First-principles data

HSE06 run on rubidium magnesium trichloride (RbMgCl3) (P6_3/mmc) finished: calculated largest energy gap near the Fermi level = 6.326 eV, calculated HOMO-LUMO energy gap ΔEHL = 6.326 eV
PBEsol run on RbHgBiBr6 (P312), neutral Ar interstitial, 27-atom cell finished: calculated largest energy gap near the Fermi level = 2.351 eV, calculated HOMO-LUMO energy gap ΔEHL = 2.351 eV